When the Ir(MeCp)(COD)/N2H4 process for thermal ALD of Ir on Ir(211) (doses: 10 Pa for 2 s then 100 Pa for 10 s, with 5 s purges, cod: 1,5-cyclooctadiene) is calculated with a mean-field microkinetic model on r²SCAN+rVV10//rev-vdW-DF2 (worse than guessing on published processes) (remark: this model missed its lab check; every site acts as a step edge in the model; the precursor already loosens a ligand as it lands; the model has no sink for the precursor's carbon, so any that stays limits growth; no growth of Ir; that may be false, as this functional puts deposition too far uphill; the cycles swing, perhaps falsely, and their mean is taken), the net Ir deposition per ALD cycle at 400 °C is 0.14 atoms/nm².